Within r2SCAN meta-GGA, lanthanum rhodium gallium germanide (La2Rh4Ga3Ge) (space group #115) is found to have a colour parameter L* of 79, a CIELAB red-green coordinate a* of -1, a b* of 4 and a chroma (C*ab) of 4.
Within r2SCAN meta-GGA, intermetallic Y4Mg3 (space group #139) is found to have a colour parameter L* of 81, a CIELAB red-green coordinate a* of -4, a b* of -3 and a chroma (C*ab) of 4.
barium gold zinc silicide (Ba2Au4ZnSi3) (space group #115) was studied in r2SCAN meta-GGA, where its colour parameter L* equals 80, its CIELAB red-green coordinate a* equals -4, its b* equals 6 and its chroma (C*ab) equals 7.
Within r2SCAN meta-GGA, calcium osmium silicide (CaOsSi) (space group #129) is found to have a colour parameter L* of 66, a CIELAB red-green coordinate a* of 2, a b* of 0.00 and a chroma (C*ab) of 2.
Within r2SCAN meta-GGA, Y4GeCSb (space group Cmcm) is found to have a colour parameter L* of 70, a CIELAB red-green coordinate a* of -2, a b* of 2 and a chroma (C*ab) of 3.
Within r2SCAN meta-GGA, nickel copper silicide (NiCuSi) (space group #194) is found to have a colour parameter L* of 77, a CIELAB red-green coordinate a* of -4, a b* of 2 and a chroma (C*ab) of 5.
Within r2SCAN meta-GGA, uranium nitride (U2N3) (space group #206) is found to have a colour parameter L* of 60, a CIELAB red-green coordinate a* of 0.00, a b* of -7 and a chroma (C*ab) of 7.
La2Ni4AlSi (space group P-3m1) was studied in r2SCAN meta-GGA, where its colour parameter L* equals 78, its CIELAB red-green coordinate a* equals 1, its b* equals 4 and its chroma (C*ab) equals 4.
Within r2SCAN meta-GGA, intermetallic Ti3Rh2Zn (space group #123) is found to have a colour parameter L* of 74, a CIELAB red-green coordinate a* of 7, a b* of 6 and a chroma (C*ab) of 9.
intermetallic La2MgAl (space group #225) was studied in r2SCAN meta-GGA, where its colour parameter L* equals 81, its CIELAB red-green coordinate a* equals 2, its b* equals -5 and its chroma (C*ab) equals 5.
Within r2SCAN meta-GGA, calcium platinum antimonide (Ca3Pt2Sb3) (space group #63) is found to have a colour parameter L* of 71, a CIELAB red-green coordinate a* of 4, a b* of -5 and a chroma (C*ab) of 6.
intermetallic BaPdZnAl (space group #160) was studied in r2SCAN meta-GGA, where its colour parameter L* equals 81, its CIELAB red-green coordinate a* equals -5, its b* equals 15 and its chroma (C*ab) equals 16.
intermetallic NbVCrMn (space group #216) was studied in r2SCAN meta-GGA, where its colour parameter L* equals 80, its CIELAB red-green coordinate a* equals 0.00, its b* equals 0.00 and its chroma (C*ab) equals 1.
Ag2 Cu1 Se4 Te1 (space group #82) was studied in r2SCAN+rVV10, where its colour parameter L* equals 68, its CIELAB red-green coordinate a* equals 4, its b* equals 6 and its chroma (C*ab) equals 7.
CoNi2B (space group Cmcm) was studied in r2SCAN meta-GGA, where its colour parameter L* equals 80, its CIELAB red-green coordinate a* equals 4, its b* equals 7 and its chroma (C*ab) equals 8.
intermetallic La2Ni3Zn2 (space group #12) was studied in r2SCAN meta-GGA, where its colour parameter L* equals 79, its CIELAB red-green coordinate a* equals 1, its b* equals -1 and its chroma (C*ab) equals 1.
Within r2SCAN meta-GGA, intermetallic PtAu6Zn (space group #139) is found to have a colour parameter L* of 80, a CIELAB red-green coordinate a* of 0.00, a b* of 5 and a chroma (C*ab) of 5.
intermetallic LaRuIr2Ga4 (space group #166) was studied in r2SCAN meta-GGA, where its colour parameter L* equals 73, its CIELAB red-green coordinate a* equals 2, its b* equals -3 and its chroma (C*ab) equals 3.
Within r2SCAN meta-GGA, Sr3Ga2 (space group C2/c) is found to have a colour parameter L* of 77, a CIELAB red-green coordinate a* of 1, a b* of 8 and a chroma (C*ab) of 8.
La2Cu3SnGe4 (space group P-4m2) was studied in r2SCAN meta-GGA, where its colour parameter L* equals 80, its CIELAB red-green coordinate a* equals 1, its b* equals 2 and its chroma (C*ab) equals 2.
Within r2SCAN meta-GGA, calcium rhodium silicide (Ca2Rh3Si) (space group #194) is found to have a colour parameter L* of 80, a CIELAB red-green coordinate a* of -3, a b* of 4 and a chroma (C*ab) of 5.
strontium manganese rhodium oxide (Sr3Mn2RhO9) (space group #164) was studied in r2SCAN+U, where its colour parameter L* equals 57, its CIELAB red-green coordinate a* equals 10, its b* equals 12 and its chroma (C*ab) equals 16.
Within r2SCAN meta-GGA, platinum tin selenide (Pt2SnSe3) (space group #164) is found to have a colour parameter L* of 75, a CIELAB red-green coordinate a* of 1, a b* of 0.00 and a chroma (C*ab) of 1.
intermetallic Sc3ZrCu4 (space group #123) was studied in r2SCAN meta-GGA, where its colour parameter L* equals 71, its CIELAB red-green coordinate a* equals 2, its b* equals 13 and its chroma (C*ab) equals 13.
barium nickel silicide (BaNiSi) (space group #62) was studied in r2SCAN meta-GGA, where its colour parameter L* equals 71, its CIELAB red-green coordinate a* equals 0.00, its b* equals 7 and its chroma (C*ab) equals 7.
intermetallic Cu6AlSn (space group #187) was studied in r2SCAN meta-GGA, where its colour parameter L* equals 73, its CIELAB red-green coordinate a* equals 8, its b* equals -9 and its chroma (C*ab) equals 12.
Within r2SCAN meta-GGA, intermetallic CuAgZnGa (space group #216) is found to have a colour parameter L* of 87, a CIELAB red-green coordinate a* of 0.00, a b* of 0.00 and a chroma (C*ab) of 0.00.
Nb2PdSi2 (space group C2/m) was studied in r2SCAN meta-GGA, where its colour parameter L* equals 77, its CIELAB red-green coordinate a* equals 0.00, its b* equals 2 and its chroma (C*ab) equals 2.
Within r2SCAN meta-GGA, Y4Ir2Ag (space group R-3m) is found to have a colour parameter L* of 73, a CIELAB red-green coordinate a* of 7, a b* of 5 and a chroma (C*ab) of 9.
Within r2SCAN meta-GGA, SrFeAl3 (space group Pm-3m) is found to have a colour parameter L* of 74, a CIELAB red-green coordinate a* of -3, a b* of 0.00 and a chroma (C*ab) of 3.
Sc4HfCu5 (space group P4/mmm) was studied in r2SCAN meta-GGA, where its colour parameter L* equals 69, its CIELAB red-green coordinate a* equals 3, its b* equals 12 and its chroma (C*ab) equals 13.
Within r2SCAN meta-GGA, intermetallic CaPd4In2Ga (space group #166) is found to have a colour parameter L* of 77, a CIELAB red-green coordinate a* of 11, a b* of 10 and a chroma (C*ab) of 15.